First-principles data

Task: estimate the DD-PBE0 on HSE06 geometries result for the B–Sc complex (B_Al–Sc_Al) in aluminum nitride (charge +1, spin 1/2, about Cs symmetry, nucleus: Al with 4 N at 1.86 to 1.89 Å, 1.89 Å from the atom with the most spin, mean of 2 alike).
Answer: quadrupole coupling constant C_Q(²⁷Al) -4.34 MHz and N↑ − N↓ in the atom's Voronoi cell 0.000 electrons

Task: estimate the PBEsol on HSE06 geometries result for the Hf–vacancy complex (Hf_Al–V_O) in α-alumina (charge -1, spin 1, about C1 symmetry, nucleus: Al with 5 O at 1.88 to 2.02 Å, 3.02 Å from the atom with the most spin) (remark: the ground state is unsure).
Answer: quadrupole coupling constant C_Q(²⁷Al) -5.05 MHz and N↑ − N↓ in the atom's Voronoi cell 0.105 electrons